According to r²SCAN, Cd2GaSi2As5 (C2) has an E_f of -0.23 eV per atom.
According to r²SCAN+rVV10, tetragonal Mg2RuCuAs2 (magnesium ruthenium copper arsenide) (P4/nmm) (no spin) has a cell volume per atom of 16.7 Å3/atom.
According to GGA-PBE, cubic intermetallic Li4Au3 (I-43d) has a magnetic moment per atom of 0.00 μ_B/atom.
According to r²SCAN, orthorhombic NaTaS3 (sodium tantalum sulfide) (Cmcm) has a calculated bandgap energy of 0.08 eV.
According to r²SCAN+rVV10, orthorhombic InSn2I4Cl (Fmm2) has a density of 5.23 g/cm^3, an energy above the convex hull of competing phases of 39 meV atom⁻¹ and an atomisation energy per atom of 2.71 eV per atom.
At the r²SCAN level, monoclinic Cs3K(O2)2 (Pm) shows an energy above the convex hull of competing phases of 17 meV atom⁻¹.
At the r²SCAN level, rhombohedral CaEu2H5Br (R3m) shows a magnetic moment per atom of 1.56 μ_B/atom.
According to GGA-PBE, hexagonal intermetallic Zr5Bi3 (P63/mcm) has a magnetic moment per atom of 0.00 μ_B/atom.
According to a study of an altermagnet's splitting in HSE06 (with r²SCAN's k-mesh correction), orthorhombic Ni3O4 (nickel oxide) (Cmmm) (remark: from a coarse k-mesh) has a mean AM spin splitting at the HSE06 level of 0.096 eV.
At the the RPA on formation and cohesion (on PBEsol's orbitals) level, CuBS2 (I-42d) shows a RPA formation energy of -0.48 eV per atom and an atomisation energy per atom within the random phase approximation (RPA) of 4.01 eV per atom.
At the r²SCAN level, monoclinic intermetallic La2Pd2Cu15 (C2/m) shows an E_f of -0.15 eV per atom.
According to r²SCAN+D4, orthorhombic NbI2Br2 (Immm) has a density of 5.02 g/cm^3 and an energy above the convex hull of competing phases of -18 meV atom⁻¹.